| crystal | case | theory | remark | O 1s BE shift (initial state only) vs. mean O BE of the defect-free film [eV] | change in the atom's initial-state O 1s binding energy on introducing the defect [eV] |
|---|---|---|---|---|---|
| amorphous mixed oxide of indium, gallium and zinc in the atomic proportions 4:1:1 | O atom (bonded to 2 In, 1 Ga and 1 Zn; 3.01 Å from the defect) at interstitial H (charge -1; as a hydroxyl; nearest metals Ga at 2.5 Å, Ga at 2.5 Å, In at 2.6 Å, In at 2.7 Å and In at 2.8 Å) | r2SCAN | not checked against measurements; a learned potential made the glass; the structure isn't a minimum in HSE06; metals trap two of the electrons, and in HSE06 such forms are almost never as stable as charge +1; without the cell's charged background, about 0.2 eV higher per unit of positive charge; with the core hole its sign may differ | 0.63 | 0.48 |
| amorphous mixed oxide of indium, gallium and zinc in the atomic proportions 3:2:1 | O atom (bonded to 2 In and 1 Ga; 2.74 Å from the defect) at interstitial H (charge -1; as a hydroxyl; nearest metals Ga at 2.4 Å, Ga at 2.5 Å, In at 2.6 Å, In at 2.9 Å and Ga at 3.3 Å) | r2SCAN | not checked against measurements; a learned potential made the glass; metals trap two of the electrons, and in HSE06 such forms are almost never as stable as charge +1; without the cell's charged background, about 0.2 eV higher per unit of positive charge; with the core hole its sign may differ | -0.17 | 0.63 |